HSE06 on r2SCAN geometries run on amorphous indium zinc oxide with an atomic In:Zn ratio of 1:2, O atom (bonded to 2 In and 2 Zn at 2.00 to 2.19 Å), defect-free, melt-quenched sample 3 (remark: such values missed their lab check; a learned potential made the glass) finished: quadrupole coupling C_Q of ¹⁷O = 2.76 MHz
r2SCAN+rVV10 run on H-terminated Si(110) (apart from the reaction site), band of the bend of SiH bonded to three Si (4 modes per cell) beside the reacting site before the step Si2H6(g) → SiH3* + SiH3* (at two bonded surface atoms (bare Ge and bare Ge)), 1.3 nm² supercell finished: harmonic wavenumber (intensity-weighted mean) = 625 cm-1, harmonic wavenumber with D in place of H = 468 cm-1
r²SCAN run on cubic Y2O3 [Ia-3], Al_Y-H_i associate, charge state +1, at the Y site coordinated by 6 O at 2.25–2.33 Å (remark: such values missed their lab check, which had only other elements) finished: initial-state Y 3d binding-energy shift from the perfect crystal (one atom 3.4 Å from the defect's centre) = 0.42 eV, initial-state Y 3d binding-energy shift from the perfect crystal (mean over 2 atoms 3.6 Å from the defect's centre, the lower in value of 2 sorts there) = 0.29 eV, initial-state Y 3d binding-energy shift from the perfect crystal (one atom 3.6 Å from the defect's centre, the higher in value of 2 sorts there) = 0.37 eV, initial-state Y 3d binding-energy shift from the perfect crystal (one atom 3.9 Å from the defect's centre) = 0.57 eV, initial-state Y 3d binding-energy shift from the perfect crystal (one atom 4.0 Å from the defect's centre) = 0.55 eV, initial-state Y 3d binding-energy shift from the perfect crystal (one atom 4.1 Å from the defect's centre, the lower in value of 2 sorts there) = 0.30 eV
HISS run on H interstitial near the interface of SiO2 on Si(001) at +1.5% biaxial strain, d = 1.2 Å from interface 1 into a-SiO2, bonding: 1 Si (q = +1), 1 H (q = -1) (remark: one site in one model; a metastable level in HSE06; its rebonding leaves an atom further out short of a bond; the defect moves or rebonds away from this site; the H stays a proton, with its electrons on the stack's own atoms; not converged with the cell's size; its depth differs with its charge; the same calculation in HSE06 missed its lab check) finished: transition level above valence band of Si (0/-1) = 1.08 eV
HSE06 on r2SCAN geometries run on amorphous In-Ga oxide (In:Ga = 1:5), O atom (bonded to 1 In and 2 Ga; 3.66 Å from the defect) at interstitial H (charge -1; as a hydroxyl; nearest metals Ga at 2.2 Å, Ga at 2.4 Å, In at 2.7 Å, In at 3.0 Å and Ga at 3.2 Å) (remark: such values missed their lab check; a learned potential made the glass; metals trap two of the electrons, and in HSE06 such forms are almost never as stable as charge +1; includes a lasting rearrangement of the glass) finished: quadrupole coupling C_Q of ¹⁷O = 5.02 MHz
rev-vdW-DF2 run on the reaction HfCl4* + SiI3* → HfCl3* + SiClI3* on Si-terminated HfSi(210) (axes b < c < a) (remark: this method puts whole depositions too far uphill; an adsorbate has partly split; a pose with a barely broken bond is lower) finished: reaction energy (each species adsorbed separately) = 0.72 eV
LAK on r2SCAN geometries run on amorphous indium gallium oxide with an atomic In:Ga ratio of 1:2, Ga atom (bonded to 4 O; to 5 O without the defect; 3.68 Å from the defect) at interstitial H (charge -1; as H on metal; nearest metals Ga at 1.6 Å, In at 2.5 Å, Ga at 2.7 Å, Ga at 2.8 Å and In at 3.5 Å) (remark: such values missed their lab check; a learned potential made the glass; usually not the lowest form at this charge; includes a lasting rearrangement of the glass) finished: quadrupole coupling C_Q of ⁷¹Ga = 13.9 MHz
PBE0-D3(BJ)//ωB97X-D3(BJ) run on gas-phase insertion Mo((CH3)3CN)2Cl2 + SiF2 → Mo((CH3)3CN)2(SiClF2)Cl (remark: the same calculation in ωB97M-V missed its lab check on transition metals' reaction enthalpies) finished: reaction enthalpy at 298 K = -163.5 kJ/mol
HSE run on zincblende AlAs [F-43m], Be_Al-Te_As associate, lowest-energy configuration for each charge state (remark: not checked against measurements) finished: change in formation energy at a hydrostatic volume change of -1.5% (charge 0) = -7 meV, change in formation energy at a hydrostatic volume change of +1.5% (charge 0) = 5 meV, change in formation energy at -2% biaxial strain in the (001) plane in the most favourable orientation (charge 0) = -12 meV, change in formation energy at +2% biaxial strain in the (001) plane in the most favourable orientation (charge 0) = 6 meV, change in formation energy at -1% strain under uniaxial stress along [110] in the most favourable orientation (charge 0) = -4 meV, change in formation energy at +1% strain under uniaxial stress along [110] in the most favourable orientation (charge 0) = 0 meV
ωB97M-V/SMD//B3LYP-D4 run on the first intermediate in the aqueous cleavage of the Si-N bond of SiF3-N(CH3)2 (a cluster model of SiCN) by water, 3 further explicit waters, in pure water, associative path; at this point: adduct finished: Si-N Wiberg bond order (bond to the leaving group) = 0.73, intrinsic atomic orbital charge on the central Si = 1.97 e, intrinsic atomic orbital charge on the leaving N = -0.71 e, Si-O Wiberg bond order (new bond) = 0.54
PBE0-D3(BJ)/SMD//B3LYP-D4 run on aqueous-phase oxidation of SiH2(OH)-SnH3 (a model cluster for SiGeSn) with H2O2 at the Si-Sn bond, 3 extra explicit H2O, [etchant] = 1 M, multistep oxidation pathway (remark: this method missed its lab check) finished: Gibbs energy of the first intermediate relative to the separated reactants (adduct, 25 °C) = 70.2 kJ/mol, Gibbs energy of the second intermediate relative to the separated reactants (adduct, 25 °C) = 39.0 kJ/mol, Gibbs energy of the third transition state relative to the separated reactants (Sn-O forms, Si-Sn breaks, O-O breaks and H transfer, 25 °C) = 62.3 kJ/mol
DD-RSH-CAM run on cubic Sc2O3 [Ia-3], Pt_i defect (remark: a lower state may be missing; spin-orbit coupling matters here, and is left out; less sure for a partly filled d or f shell; the host's gap may be too wide; this method missed its lab check) finished: transition level above valence band (+4/+2) = 2.60 eV, transition level below conduction band (+4/+2) = 4.68 eV, transition level above valence band (+2/0) = 3.58 eV, transition level below conduction band (+2/0) = 3.70 eV
RPBE on r2SCAN geometries run on vanadium nitride (VN) [P-6m2], gold diffusion via vacancies, on the V sublattice, in a pair with one V vacancy (remark: not checked against measurements; a structure wasn't relaxed in its final electronic state; activation energies built on it missed their lab check) finished: migration barrier (within the (001) plane) = 3.00 eV, upper bound on the migration barrier (in all three dimensions) = 3.00 eV, top of the highest hop in which the guest moves (above the lowest guest-vacancy pair) = 2.32 eV
harmonic transition-state theory on r2SCAN+rVV10//rev-vdW-DF2 run on the reaction MoOCl4* → MoCl4* + O* on Mo(321) precovered with 10.8 NH per nm², 1.11 nm² cell (remark: the same calculation in rev-vdW-DF2 missed its lab check on clean surfaces' barriers; the layer rearranges into a higher form than its reference, and a lower one may exist; only an estimate, as no saddle converged; may be too fast, as any rise to the separated fragments isn't counted) finished: log10 of the reaction probability per collision from the gas (300 °C, if the layer doesn't block it) = 0.0
r²SCAN run on amorphous gallium zinc oxide with an atomic Ga:Zn ratio of 5:1, O atom (bonded to 1 Ga and 2 Zn; 3.01 Å from the defect) at interstitial H (charge -1; as H on metal; nearest metals Ga at 1.6 Å, Zn at 2.0 Å, Ga at 3.1 Å, Zn at 3.1 Å and Zn at 3.2 Å) (remark: not checked against measurements; a learned potential made the glass; usually not the lowest form at this charge; includes a lasting rearrangement of the glass; without the cell's charged background, about 0.2 eV higher per unit of positive charge; with the core hole its sign may differ) finished: initial-state O 1s binding-energy shift (relative to its element's mean in the defect-free film) = -0.55 eV, initial-state O 1s binding-energy shift (relative to the same atom without the defect) = 0.01 eV
r2SCAN+rVV10 run on OH-terminated MgO(111) (initial bridging hydroxyl density 13.1 nm⁻²) with 6.6 OH/nm² exchanged for Br, surface unit cell of 0.92 nm² (remark: a rebuilt layer, which a real surface needn't reach) finished: mean Bader charge (added Br bonded to 1 Mg) = -0.81 e, mean Br-Mg bond length (added Br bonded to 1 Mg) = 2.418 Å
r2SCAN+rVV10 run on polar orthorhombic (Pca21) ZrO2 with Be on 3.12% of the cation sites and compensating vacancies on 1.56% of the O sites, (001) film at -2% biaxial strain, one quasi-random Zr31BeO63 cell, uniform polarization reversal with the polar and spacer layers swapping roles finished: mean travel of the anions relative to the cations = 0.523 Å, effective charge of an anion over its travel = -2.09 e
HSE06 on r2SCAN+rVV10 geometries run on rock salt GaN with Zn on 8.33% of the cation sites and Ge on 8.33% of the cation sites, stress-free, one quasi-random Ga40Zn4Ge4N48 cell (remark: the same calculation in r2SCAN+rVV10 missed its lab check) finished: energy relative to the wurtzite phase = 897.1 meV per formula unit
HSE06 on r2SCAN geometries run on amorphous oxide with a metal composition of In:Ga:Zn = 1:4:1, O atom (bonded to 2 Ga and 1 Zn; 3.00 Å from the defect) at an O vacancy holding one H (charge +1; as H on metal; the missing O was bonded to 1 In, 2 Ga and 1 Zn; nearest metals Ga at 1.8 Å, Zn at 2.1 Å, Ga at 2.3 Å, In at 2.4 Å and Ga at 3.5 Å) (remark: such values missed their lab check; a learned potential made the glass) finished: quadrupole coupling C_Q of ¹⁷O = 3.65 MHz
r2SCAN molecular dynamics run on initially bare Al(110), then modified (added Br: 1.1 per nm²), recoil ejection of Br from the surface, kick along the outward normal to the Br atom, which has 1 Br-Al bond to the surface and is outermost, 0.90 nm² cell at 0 K (remark: this method missed its lab check on differences between elements' cohesive energies) finished: threshold recoil energy (at which the Br leaves as BrAl) = 3.24 eV
r2SCAN+rVV10 run on single sheet of h-BN, reaction H2O → OH* + H* (dissociative adsorption), 1.35 nm² surface cell finished: zero-point correction to the activation barrier (from the adsorbed state) = -0.04 eV, zero-point correction to the transition-state energy (relative to the separated reactants) = -0.01 eV, zero-point correction to the adsorption energy before reaction = 0.03 eV, zero-point correction to the reaction energy (from the separated reactants to the product) = 0.10 eV
r2SCAN+rVV10 run on one-third dissociated H2S monolayer on zinc-blende ZnS(110) (one molecule per surface Zn, fragments SH and H), band of the wag of SH2 bonded to Zn (mixed with the rock of SH2 bonded to Zn; the lower in wavenumber of 2 such; one mode per cell) at the reacting site after the step S-H* + HfCl4 → S-HfCl3* + HCl, 1.2 nm² supercell (remark: the product may have lower forms) finished: harmonic wavenumber = 454 cm-1, harmonic wavenumber with D in place of H = 334 cm-1
RPBE-D3(0) on r2SCAN+rVV10 geometries run on one O atom on free-standing graphene with a six-atom hole (one ring) whose 6 rim atoms are replaced by O (remark: barely checked against measurements) finished: binding energy (at its deepest site, against the free atom, positive if bound) = 3.23 eV, energy relative to ½ O2 (at its deepest site) = -0.35 eV, energy relative to an adatom on the pristine sheet (at its deepest site) = -1.41 eV
HSE run on wurtzite AlN [P63mc], Be_Al-Ca_Al associate, lowest-energy configuration for each charge state (remark: not checked against measurements) finished: relaxation volume (charge -1, Fermi level at the valence band top) = 7.3 Å³, relaxation volume (charge -1, Fermi level at the conduction band bottom) = 0.3 Å³, slope of the formation energy with tensile biaxial strain in the (001) plane (charge -1, Fermi level at the valence band top) = -271 meV/%, slope of the formation energy with tensile strain under uniaxial stress along [100] (charge -1, Fermi level at the valence band top, minimum over orientations) = -111 meV/%, slope of the formation energy with tensile strain under uniaxial stress along [100] (charge -1, Fermi level at the valence band top, maximum over orientations) = -84 meV/%